DFT results

r2SCAN predicts that substitutional In on the Al site (In_{Al}) in cubic Mo3Al intermetallic [Pm-3n] has a Bader charge of In of -0.21 e, a magnetic moment of In of 0 μB, a relaxation volume of 5.6 Å³ and a shortest In-Mo distance of 2.82 Å.